DFT results

Q: What does MACE-MPA-0 (machine-learned potential) give for Zr replacing Hf (Zr_Hf) in Hf₂TaPt₉ (space group P4/mmm, No. 123) (substituted fraction x = 1/4)?
A: The substitution energy is 0.32 eV.